Simulation summary

Calculations on Ag<sub>9</sub>Au<sub>2</sub>Sb (P4/mmm, tetragonal) with DFT-r2SCAN yield an optical reflectivity R at 450 nm of 59 %, an optical reflectivity R at 550 nm of 66 %, an optical reflectivity R at 633 nm of 82 % and an optical reflectivity R at 650 nm of 84 %.
With DFT-r2SCAN, we obtain for Ti<sub>6</sub>Ga<sub>5</sub>Al (C2/m, monoclinic) an optical reflectivity R at 450 nm of 47 %, an optical reflectivity R at 550 nm of 47 %, an optical reflectivity R at 633 nm of 49 % and an optical reflectivity R at 650 nm of 49 %.
With DFT-r2SCAN, we obtain for TaPt<sub>9</sub>Ga<sub>2</sub> (P4/mmm, tetragonal) an optical reflectivity R at 450 nm of 62 %, an optical reflectivity R at 550 nm of 61 %, an optical reflectivity R at 633 nm of 58 % and an optical reflectivity R at 650 nm of 58 %.
With DFT-r2SCAN, we obtain for Sr<sub>5</sub>Ir<sub>2</sub>Zn<sub>5</sub> (C2/m, monoclinic) an optical reflectivity R at 450 nm of 46 %, an optical reflectivity R at 550 nm of 48 %, an optical reflectivity R at 633 nm of 49 % and an optical reflectivity R at 650 nm of 49 %.
Calculations on TiBi (P6<sub>3</sub>/mmc, hexagonal) with DFT-r2SCAN yield an optical reflectivity R at 450 nm of 45 %, an optical reflectivity R at 550 nm of 48 %, an optical reflectivity R at 633 nm of 47 % and an optical reflectivity R at 650 nm of 47 %.
With DFT-r2SCAN, we obtain for La<sub>2</sub>Ni<sub>3</sub>RuGe<sub>4</sub> (P-4m2, tetragonal) an optical reflectivity R at 450 nm of 42 %, an optical reflectivity R at 550 nm of 50 %, an optical reflectivity R at 633 nm of 53 % and an optical reflectivity R at 650 nm of 52 %.
Calculations on Hf<sub>3</sub>Zr<sub>4</sub> (P6<sub>3</sub>/m, hexagonal) with DFT-r2SCAN yield an optical reflectivity R at 450 nm of 59 %, an optical reflectivity R at 550 nm of 62 %, an optical reflectivity R at 633 nm of 59 % and an optical reflectivity R at 650 nm of 59 %.
Calculations on RhPt<sub>3</sub>Ge<sub>4</sub> (Pm, monoclinic) with DFT-r2SCAN yield an optical reflectivity R at 450 nm of 53 %, an optical reflectivity R at 550 nm of 50 %, an optical reflectivity R at 633 nm of 48 % and an optical reflectivity R at 650 nm of 48 %.